DFT results

With rev-vdW-DF2 on r2SCAN+rVV10 geometries, we obtain for one CO molecule in amorphous phase of TiSi₂O₆ (lowest-energy site in one cell, centered 2.62 Å from the nearest atom of the pristine glass, shortest contact C–Ti 2.60 Å) (remark: not checked against measurements; a learned potential made the glass; bonds of the glass change; counted from a lower form of the glass) a ΔE_sol (free gas → dissolved state, negative if exothermic) of -0.23 eV.
With DD-PBE0 on r2SCAN geometries, we obtain for an excess Rh atom in non-crystalline Ge₂As₃Se₅ (total charge +2, EF halfway between the band edges, sample mean over cells with the metal at each cell's lowest-energy site) (remark: not checked against measurements; a learned potential made the glass; the guest binds to a flaw of the glass in some cells; charge or spin leaves the guest in some cells; the glass settled further in some cells) a solution energy relative to a free Rh atom of -4.39 eV.
With r²SCAN, we obtain for a Sc atom occupying an Al lattice site (Sc_Al) in trigonal Ni₂Al₃ (space group P-3m1, #164) (lowest of the nonequivalent sites, elemental-reference or zero-vacancy-energy bounds for the rich limits, equilibrium with other compounds disregarded) (remark: not checked against measurements) a heat of solution of bulk scandium at the Ni-rich limit of -0.31 eV and a heat of solution of bulk scandium at the Al-rich limit of 0.76 eV.
Calculations on an excess La atom in non-crystalline La₂Si₂O₇ (total charge +2, EF halfway between the band edges, sample mean over cells with the metal at each cell's lowest-energy site) with HSE06 on r2SCAN geometries (remark: not checked against measurements; a learned potential made the glass; charge or spin leaves the guest in some cells) yield a solution energy relative to a free La atom of -6.85 eV.
Calculations on interstitial Mo in IrSi (space group Pnma) with optB86b-vdW on r2SCAN geometries (remark: not checked against measurements) yield a Mo defect formation energy (reference: elemental bulk Mo) of 2.86 eV.
Calculations on a La atom occupying a Ti lattice site (La_Ti) in cubic TiC (space group Fm-3m, #225) with optB86b-vdW on r2SCAN geometries (remark: not checked against measurements) yield a solution energy of La relative to bulk La and bulk Ti of 7.11 eV.
With PBEsol on r2SCAN geometries, we obtain for an Os atom occupying a Ti lattice site (Os_Ti) in tetragonal Ti₂CN (space group I4₁/amd, #141) (chemically ordered alloy) (remark: not checked against measurements) a solution energy of Os relative to bulk Os and bulk Ti of 4.53 eV.
With RPBE on r2SCAN geometries, we obtain for a Fe atom occupying a Mo lattice site (Fe_Mo) in hexagonal MoC (space group P-6m2, #187) (remark: not checked against measurements) a solution energy of Fe relative to bulk Fe and bulk Mo of 1.70 eV.
Calculations on C trapped at a vacancy of N in HfN (space group Fm-3m) (C next to 6 Hf, including the vacancy's formation, C taken from diamond, removed N referred to the pure element) with PBEsol on rescaled r2SCAN geometries (remark: not checked against measurements) yield a solution energy E_sol excluding zero-point energy of 1.39 eV.
Calculations on a Hf atom occupying an Al lattice site (Hf_Al) in hexagonal Ta₂AlC (space group P6₃/mmc, #194) with RPBE on r2SCAN geometries (remark: not checked against measurements) yield a solution energy of Hf relative to bulk Hf and bulk Al of 0.75 eV.
With DD-PBE0 on r2SCAN geometries, we obtain for an excess Mg atom in non-crystalline CaMgSi₂O₆ (total charge +2, EF halfway between the band edges, sample mean over cells with the metal at each cell's lowest-energy site) (remark: not checked against measurements; a learned potential made the glass) a solution energy relative to a free Mg atom of -5.07 eV.
Calculations on a Mg atom occupying a Si lattice site (Mg_Si) in hexagonal Ti₅Si₃ (space group P6₃/mcm, #193) with r²SCAN (remark: not checked against measurements) yield a solution energy of Mg relative to bulk Mg and bulk Si of 3.62 eV.
With optB86b-vdW on r2SCAN geometries, we obtain for interstitial Ga in MoP (space group P-6m2) (remark: not checked against measurements) a Ga defect formation energy (reference: elemental bulk Ga) of 5.49 eV.
With rev-vdW-DF2 on r2SCAN+rVV10 geometries, we obtain for one N2 molecule in amorphous phase of ZrSiO₄ (lowest-energy site in one cell, centered 2.25 Å from the nearest atom of the pristine glass, shortest contact N–O 2.49 Å) (remark: not checked against measurements; a learned potential made the glass) a ΔE_sol (free gas → dissolved state, negative if exothermic) of 0.42 eV.
Calculations on an Ag atom occupying a C lattice site (Ag_C) in cubic ZrC (space group Fm-3m, #225) (chemical potentials bounded by the elemental phases or spontaneous vacancy formation, competing compounds not considered) with PBEsol on r2SCAN geometries (remark: not checked against measurements) yield a heat of solution of bulk silver at the Zr-rich limit of 3.36 eV and a heat of solution of bulk silver at the C-rich limit of 4.33 eV.
With RPBE on r2SCAN geometries, we obtain for Au at an interstitial site (Auᵢ) in orthorhombic TiSi (space group Pnma, #62) (remark: not checked against measurements; it pushes an atom of Si off its site) an Au defect formation energy (reference: elemental bulk Au) of 4.05 eV.
With PBEsol on r2SCAN geometries, we obtain for an isolated Sn atom dissolved in a-SiOC (9% C, no H) (defect charge 0, energetically preferred site of each cell, arithmetic mean over cells) (remark: not checked against measurements; the glass is a bond-switching model) a solution energy with respect to elemental bulk Sn of 1.26 eV and a solution energy relative to a free Sn atom of -2.31 eV.
With r²SCAN, we obtain for a Sn atom occupying a Si lattice site (Sn_Si) in orthorhombic ZrSi₂ (space group Cmcm, #63) (lowest of the nonequivalent sites, elemental-reference or zero-vacancy-energy bounds for the rich limits, equilibrium with other compounds disregarded) (remark: not checked against measurements) a heat of solution of bulk tin at the Zr-rich limit of -0.25 eV and a heat of solution of bulk tin at the Si-rich limit of 0.54 eV.
With PBEsol on r2SCAN geometries, we obtain for an excess K atom in non-crystalline Ta₅₀N₃₂O₁₈ (starting positions at the largest voids, after relaxation, mean over sites) (remark: not checked against measurements; a learned potential made the glass; the glass settled further at some sites) a solution energy with respect to elemental bulk K of -0.23 eV.
With optB86b-vdW on r2SCAN geometries, we obtain for a Rh atom occupying a Ta lattice site (Rh_Ta) in trigonal Ta₂N (space group P-31m, #162) (chemical potentials bounded by the elemental phases or spontaneous vacancy formation, competing compounds not considered) (remark: not checked against measurements) a heat of solution of bulk rhodium at the Ta-rich limit of 2.12 eV and a heat of solution of bulk rhodium at the N-rich limit of 0.57 eV.
Calculations on a Bi substitutional on Al in cubic AlSc (space group Pm-3m) with RPBE on r2SCAN geometries (remark: not checked against measurements) yield a solution energy of Bi relative to bulk Bi and bulk Al of 1.09 eV.
Calculations on an excess Ni atom in non-crystalline Zr₂Al₂O₇ (total charge +2, EF halfway between the band edges, sample mean over cells with the metal at each cell's lowest-energy site) with PBEsol on r2SCAN geometries (remark: not checked against measurements; a learned potential made the glass) yield a solution energy with respect to elemental bulk Ni of 1.68 eV and a solution energy relative to a free Ni atom of -3.78 eV.
With optB86b-vdW on r2SCAN geometries, we obtain for a Cr atom occupying a Ru lattice site (Cr_Ru) in cubic RuAl (space group Pm-3m, #221) (chemical potentials bounded by the elemental phases or spontaneous vacancy formation, competing compounds not considered) (remark: not checked against measurements) a heat of solution of bulk chromium at the Ru-rich limit of 1.03 eV and a heat of solution of bulk chromium at the Al-rich limit of -0.23 eV.
With DD-PBE0 on r2SCAN geometries, we obtain for an extra Ag atom in organosilicate glass (SiCOH) with two methyl groups to three Si (charge 0, mean over cells' lowest sites) (remark: not checked against measurements; the glass is a bond-switching model) a solution energy relative to a free Ag atom of 0.14 eV.